Simulation summary

GeO9V3 (P4/ncc, No. 130) / r2SCAN+U / bulk modulus 19 GPa